Formula & Symmetry & System & Theory & Result \\
\hline
AgCuAl2 & P4mm & (110) surface plane, t_film = 4.0 Å & PBEsol & mean distance to the nearest neighbour 2.597 Å; distance between the film's outermost nuclei 2.141 Å; shortest distance between two atoms 2.477 Å \\
SnGe2Te3 & Cm & (010) surface plane, t_film = 4.2 Å & PET-MAD-S 1.6 (machine-learned potential) & surface energy 0.20 J/m2 \\